Calculated properties

an isolated Cu adatom on Cu(100) with in-surface Sn at a concentration of 1/4 ML was studied in r²SCAN+rVV10 (remark: the added element's arrangement is assumed), where its nearest-neighbor Cu distance at the saddle point of the minimum-barrier hop equals 2.23 Å, its zTS − z_top(clean) for the lowest-barrier hop equals 1.42 Å, its Bader charge at the transition state of the lowest-barrier hop equals 0.03 e and its unsigned Hirshfeld spin moment of the adatom in the transition state for the easiest hop equals 0.00 μB.